r2SCAN predicts that a Zn atom (bonded to 4 O; 2.39 Å from the defect) at interstitial H (charge +1; as a hydroxyl; nearest metals Zn at 2.4 Å, Ga at 2.5 Å, Ga at 2.6 Å, In at 2.8 Å and In at 3.0 Å) in a-InGaZnO4 at a low density of 4.75 g/cm³ (remark: not checked against measurements; a learned potential made the glass; includes a lasting rearrangement of the glass; without the cell's charged background, about 0.2 eV higher per unit of positive charge; with the core hole its sign may differ) has a Zn 1s XPS binding energy shift (initial-state approximation) referenced to the mean of all Zn sites in the defect-free film of 0.43 eV and an initial-state contribution to the Zn 1s binding energy shift, referenced to the same atom with no defect present of 0.50 eV.